Simulation summary

r2SCAN gives a sheet of Si3C5 (+0.8% biaxial strain in its plane) (remark: doubtful) an electron affinity (EA) of 4.05 eV. rSCAN gives a sheet of InGaSSe an electron affinity (EA) of 4.44 eV. HSE06 gives a two-dimensional crystal of ordered Cd0.5Zn0.5I2 an electron affinity (EA) of 3.56 eV. SCAN gives a two-dimensional crystal of Sn3GeSSe7 (+1% biaxial strain in its plane) (remark: doubtful) an electron affinity (EA) of 5.51 eV. WC gives a sheet of SnO (-1% uniaxial strain along a shortest lattice vector) an electron affinity (EA) of 2.30 eV. LDA gives a two-dimensional crystal of MoSeTe (remark: doubtful) an electron affinity (EA) of 4.35 eV. HSEsol gives a two-dimensional crystal of SnSSe (remark: doubtful) an electron affinity (EA) of 5.30 eV. LDA predicts that a two-dimensional crystal of WSeTe (-0.5% biaxial strain in its plane) (remark: doubtful) has an electron affinity (EA) of 4.12 eV.